- MoNb2O8 [No. 1], holes: HSE06 with spin–orbit coupling S (900 K, doping 1e+18 cm⁻³) 785 μV/K, S (900 K, doping 1e+19 cm⁻³) 586 μV/K, S (900 K, doping 1e+20 cm⁻³) 389 μV/K, S (900 K, doping 1e+21 cm⁻³) 196 μV/K
- GaBa2LiS4 [No. 11], electrons: HSE06 with spin–orbit coupling S (900 K, doping 1e+18 cm⁻³) -548 μV/K, S (900 K, doping 1e+19 cm⁻³) -351 μV/K, S (900 K, doping 1e+20 cm⁻³) -168 μV/K